Simulation summary

compound; symmetry; case; theory; remark; ΔEf [eV]
Ge10Si5C; No. 6; V(Ge) (q = 0) center (site 6 of 10), 64-atom cell, μi = μi(pure element); DFT (PBEsol); -; 1.72
FeCoSn4; No. 97; Sn(Fe) (q = 0) center, 24-atom cell, μi = μi(pure element); vdW-DF-cx; doubtful: it includes the strain energy of another functional's geometry; 1.50
Sr2OPo; No. 129; V(O) (q = 0) center, 32-atom cell, μi = μi(pure element); LAK; doubtful: it includes the strain energy of another functional's geometry; 6.54
YRuZn2; No. 139; Y(Zn) (q = 0) center, 32-atom cell, μi = μi(pure element); WC; doubtful: it includes the strain energy of another functional's geometry; 1.04
Ag3Al5; No. 10; V(Ag) (q = 0) center (next to 6 Ag and 6 Al), 32-site supercell, μ_Ag at the Ag-rich limit; PET-OMAD-S (machine-learned potential); -; 0.78
Cs2NaAlF6; Fm-3m; neutral F vacancy, 40-atom cell, from the pure elements; DFT-LDA; doubtful: it includes the strain energy of another functional's geometry; 7.13
Zr3TiC2Sn2; P3m1; neutral Zr vacancy (site 2 of 3), 32-atom cell, from the pure elements; optB88-vdW; doubtful: it includes the strain energy of another functional's geometry; 3.93
Mn3TeO8; C2/m; neutral O vacancy (site 2 of 3), 36-atom cell, from the pure elements; BEEF-vdW; "not the ground state; doubtful: it includes the strain energy of another functional's geometry"; 2.30
SnSi3; No. 115; V(Si) (q = 0) center (next to 4 Si), 32-site supercell, μ_Si at the Si-rich limit; DFT (PBEsol); doubtful; 3.05
Hf2Pt2InSb; No. 43; Li(i) (q = 0) center, 24-atom cell, μi = μi(pure element); DFT (PBEsol); -; 0.42
Ca2AgO6I; No. 146; V(Ca) (q = 0) center (site 2 of 2), 30-atom cell, μi = μi(pure element); DFT-LDA; doubtful: it includes the strain energy of another functional's geometry; 9.19
TiPt9Pd2; No. 123; V(Pt) (q = 0) center (site 1 of 4), 24-atom cell, μi = μi(pure element); DFT (r2SCAN); -; 1.51